First-principles data

crystal, system, functional, remark, desorption energy of the gaseous product [eV]
"hydroxylated monoclinic HfO2(-111), with 2.3 terminal OH, 2.3 bridging OH and 2.3 H2O per nm²", "reaction O-H* + Ti(OiPr)4 → O-Ti(OiPr)3* + iPrOH (first ligand exchange), 1.31 nm² cell", ωB97M-V//r²SCAN+rVV10, not checked against measurements; includes a rearrangement after desorption, 0.06